Au2Ag7Ga2 in C2/m, (110) facet, 9.3 Å film; DFT (LDA) (remark: doubtful: it includes the strain energy of another functional's geometry); specific surface energy: 1.29 J/m^2
Ge4SSe3 in Pc, neutral germanium monovacancy (V_Ge) (site 4 of 4), 32-atom cell, from the pure elements; optB86b-vdW (remark: doubtful: it includes the strain energy of another functional's geometry); formation energy E_f: 1.45 eV
VSnS4 in P21/c, neutral S vacancy (next to 1 S and 1 V), 24-atom cell; DFT-r2SCAN; average DOS within approximately ±0.4 eV of the Fermi level: 0.345 states/eV per atom; spin polarisation in the vicinity of the Fermi level: 62.79 %; total spin magnetic moment of the cell: 6.042 μ_B; maximum atom-resolved spin moment: 1.758 μ_B
Cs2SrSn2S4 in C2/m, (100) facet, 7.9 Å film; HLE16; VBM depth below vacuum: 5.56 eV
PbClBr in Pnma, lead-site indium (In_Pb), 1 in 8; DFT-HSE06; ΔE_sub: 1.24 eV
HfNiSi in R-3m; r²SCAN+rVV10 (remark: doubtful: the gap is so narrow that the bands may be inverted); directional harmonic mean hole mass ⟨1/m_h*⟩⁻¹: 0.995 m0
MgZrPd2 in P4/mmm, neutral palladium monovacancy (V_Pd), 32-atom cell, from the pure elements; DFT-HSE06 (remark: doubtful: it includes the strain energy of another functional's geometry); formation energy E_f: 2.15 eV
CsH2N, film, in (110) orientation,, about 10 Å thick (on the ordered crystal's own axes); optB88-vdW; VBM depth below vacuum: 2.77 eV
TiSn3S2Se6 in P3m1, titanium-site scandium (Sc_Ti), 1 in 4; MACE-MPA-0+D3(BJ) (machine-learned potential); ΔE_sub: -1.05 eV
melilite-type Sr2ZnGe2OS6; DFT-HSE06; computed energy band gap: 3.61 eV; vs observed: band gap 3.0 eV (tetragonal)
La2Ir2Cu in Immm; BEEF-vdW (remark: doubtful: it includes the strain energy of another functional's geometry); formation energy per atom: -0.59 eV/atom
Cs2AgCuO4 in Amm2, (010) facet, 7.8 Å film; HISS; computed energy band gap: 3.24 eV
HfTa2WSi2 in Fmm2, neutral silicon-on-tantalum antisite defect (Si_Ta), 36-atom cell; DFT-PBEsol; average DOS within approximately ±0.4 eV of the Fermi level: 0.593 states/eV per atom
MoRu4Co in P-6m2, (11-20) facet, 8.1 Å film; DFT-r2SCAN; work function Φ: 4.25 eV
Ag3Cd2BiO6 in C2/m; DFT-r2SCAN; min. internuclear distance: 2.072 Å
Zr3GeO8 in I-42m, zirconium-site gallium (Ga_Zr) (4-fold site), 1 in 12; DFT-PBEsol; total spin magnetic moment of the cell: 0.908 μ_B; maximum atom-resolved spin moment: 0.079 μ_B
ZrGeSSe3 in Cmc2_1, 2D sheet, 1 layer; HSE03; electron affinity: 3.92 eV
In5GaSe3S3 in P3m1, gallium-site silicon (Si_Ga), 1 in 4; r²SCAN+D3(BJ) (remark: doubtful: the moment doesn't fit the electron count, so bands are partly filled on this k-mesh); total spin magnetic moment of the cell: 0.777 μ_B; maximum atom-resolved spin moment: 0.101 μ_B
MgY6Ru5 in C2/m, ruthenium-site silver (Ag_Ru) (site 3 of 3), 1 in 10; optPBE-vdW; average DOS within approximately ±0.4 eV of the Fermi level: 0.562 states/eV per atom
ZrNiGe in P6_3mc, (11-20) facet, 4.1 Å film; r²SCAN+rVV10; computed energy band gap: 0.00 eV
Ti4In in Immm, (010) surface, 5.8 Å film; DFT-HSE06; average DOS within approximately ±0.2 eV of the Fermi level: 0.841 states/eV per atom
Sc3Co2Zn3 in P31m; DFT-r2SCAN; average DOS within approximately ±0.4 eV of the Fermi level: 0.777 states/eV per atom
Ta2NbB6 in P-31m; PBEsol+DMFT; maximum dynamically screened moment of a d shell in the paramagnetic state: 0.073 μ_B; highest instantaneous on-site magnetic moment of the d electrons: 1.676 μ_B
BaSrPt2Ga2 in P-3m1; OFR2 (remark: doubtful: it includes the strain energy of another functional's geometry); formation energy per atom: -0.82 eV/atom
Sc2In3GaN6 in C2/m, neutral indium monovacancy (V_In) (site 2 of 2), 36-atom cell, from the pure elements; MACE-MPA-0 (machine-learned potential); formation energy E_f: 1.33 eV
Li2ReBr6 in P-31m, 2D sheet, 1 layer; DFT-r2SCAN (remark: not the ground state); VBM depth below vacuum: 6.81 eV
K2Sb2STe2Se in P1; DFT-HSE06; computed energy band gap: 1.63 eV
Cd2HgS2Te in Imm2; MGGAC; CBM effective mass: 0.14 m0
Au3InSbBi in P2_1/m, neutral antimony monovacancy (V_Sb), 24-atom cell, from the pure elements; DFT-PBEsol; formation energy E_f: 0.80 eV
D88 Ti5Si3, silicon-site platinum (Pt_Si), 1 in 12; PET-OMAD-S (machine-learned potential); ΔE_sub: 0.63 eV
GaAl3N2P2 in Cm; MS-PBEl (remark: doubtful: it includes the strain energy of another functional's geometry); formation energy per atom: -0.58 eV/atom
Rb4IrO4 in C2/m; DFT-r2SCAN; maximum atom-resolved spin moment: 1.361 μ_B